Calculated properties

(100) orthorhombic FeMn3Ge2 surface [Amm2], slab: large / RPBE / C adsorption energy (RPBE) 2.30 eV / O adsorption energy (RPBE) 0.32 eV / RPBE adsorption energy of C relative to that of O 1.98 eV
tetragonal Sn2BeMgAs4 [I-4], vanadium substitutional on tin / the study of a defect (r2SCAN+rVV10, against HSE06's band edges) / defect formation energy at mid-gap under the most favorable growth conditions 1.51 eV / defect formation energy at mid-gap on the lowest-energy site under the most favorable growth conditions 1.47 eV
monoclinic Zn2MgTe3 [Cc], fluorine interstitial defect / r2SCAN+rVV10 (remark: may include the filling of a band) / F–host binding energy for a single guest atom 3.05 eV
trigonal BaCo2P2O8 [P-3] / r2SCAN+U / elastic shear modulus 21 GPa / Young modulus 58 GPa
trigonal CoCd2Br6 [P-31m] / r2SCAN+rVV10 / density 5.14 g/cm3 / energy above the convex hull of competing phases 12 meV/atom / cohesive energy 2.73 eV per atom
cubic RuSc2 [Fd-3m] / PBEsol / calculated band gap Eg 0.00 eV
tetragonal InMoTi2 [P4/mmm] / r²SCAN / calculated band gap Eg 0.00 eV
Ba3In2O6 [I4/mmm] / r²SCAN / γ_(001) for the most stable termination 0.422 J/m^2
CaLaCrMoO6 [Pc] / HSE06 / calculated band gap Eg 1.48 eV
tetragonal Ga4CoFe [I4/mmm] / r²SCAN / bulk modulus B0 110 GPa
tetragonal Ga5AuU [P4/mmm] / r²SCAN / bulk modulus B0 91 GPa
Y2Te5 [Cmcm] / HSE06 / E_form -1.19 eV per atom
testibiopalladite (PdSbTe), (100) surface plane / RPBE / CO adsorption energy using the revised PBE functional of Hammer, Hansen and Nørskov -0.19 eV / COOH adsorption energy using the revised PBE functional of Hammer, Hansen and Nørskov 0.24 eV / RPBE adsorption energy difference (CO minus COOH) -0.43 eV
(111) cubic Ni4Ca3Ge4 surface [I-43m], NSP calculation / r²SCAN / surface energy σ 1.30 J/m^2
PtTe2 [P-3m1] / r2SCAN+D4 / calculated difference between the minimum direct gap and the fundamental band gap of the freestanding monolayer 0.53 eV / isolated-layer ionization energy IE (work function if metallic) 4.88 eV / ΔE_vac across an isolated layer 0.00 eV / calculated bulk-to-monolayer band-gap widening 0.81 eV / isolated-layer net areal moment density m/A 0 μB per nm²
cubic DyP [Fm-3m] / PBEsol / elastic shear modulus 64 GPa / Young modulus 156 GPa
tetragonal AgNd5Se8 [I-4] / r²SCAN / clamped-ion permittivity ε∞ computed with the r2SCAN functional 9.15
orthorhombic VBiCa2O6 [Cmc21], ion: Cu, by: interstitial, directions: 1 / HSE06 (on a learned potential's structures, which DFT didn't relax again where its forces were small, with any size correction from that potential's own relaxations, and in HSE06's lattice) / copper interstitial migration energy along the most favorable pathway (HSE06) 0.359 eV
monoclinic TcSc23Y8O48 [P2] / r²SCAN / bulk modulus B0 176 GPa
BiGe3Te6 [P21/m] / r2SCAN+rVV10 / mean atomic volume 29.7 Å³ per atom
rhombohedral MgB9N [R-3m], hydrogen interstitial defect / r2SCAN, against HSE06's band edges / position of the defect's donor level below E_CBM 0.67 eV / deepest defect level measured from the nearest band edge 0.67 eV / acceptor transition level relative to the valence band maximum 1.70 eV / formation energy of H_i⁺ at the VBM 0.96 eV
orthorhombic Cd3Y2Si [Pmc21] / r²SCAN / magnetic moment per atom 0.00 μB per atom
cubic MgCa26O27 [Fm-3m] / r2SCAN0 / calculated band gap Eg 6.48 eV
TmVO3 [Pnma], (121) surface, slab: large / learned potential, on a structure that it relaxed and DFT didn't / adsorption energy of OH predicted by a machine-learned interatomic potential on its own optimized structure, with no DFT optimization -1.77 eV / adsorption energy of OOH predicted by a machine-learned interatomic potential on its own optimized structure, with no DFT optimization 1.58 eV / adsorption energy of OH relative to that of OOH from a machine-learned interatomic potential (geometry optimized with the potential, not with DFT) -3.342 eV
orthorhombic Ga2Ru [Fddd] / r2SCAN+rVV10 / elastic shear modulus 104 GPa / Young modulus 263 GPa
orthorhombic NiMn3P2 [Pmc21] / r²SCAN / bulk modulus B0 98 GPa
trigonal Mo2Zn2Na2O9 [P-3c1] / HSE06 / mean atomic volume 11.9 Å³ per atom
Cu2NiTeO6 [Ibca], (101) surface / r2SCAN+U / surface energy σ 1.18 J/m^2
cubic Ir7Co [Fm-3m] / r²SCAN (remark: the magnetic order is undecided) / magnetic moment per atom 0.42 μB per atom
orthorhombic AlZnSbTe [Pmn21] / r2SCAN+rVV10 / elastic shear modulus 28 GPa / Young modulus 72 GPa
SrO2 [I4/mmm] / r²SCAN / bulk modulus B0 87 GPa
Pd4Te [Fdd2] / RPBE (remark: −2.00 eV on another face) / RPBE adsorption energy difference ΔE_O − ΔE_OOH -2.24 eV